Simulation summary

crystal & space group & theory & remark & density [g/cm³] \\
\hline
Ca2 Ga7 Mg1 & P4̄m2 & r2SCAN meta-GGA & - & 4.87 \\
Al1 Ga14 Zn1 & P4/mmm & r2SCAN meta-GGA & elastically unstable & 6.36 \\
Cu4 Hf7 S16 & R3m & r2SCAN meta-GGA & - & 6.00 \\
LuPt2Si2 & I4/mmm & r2SCAN meta-GGA & elastically unstable & 12.3 \\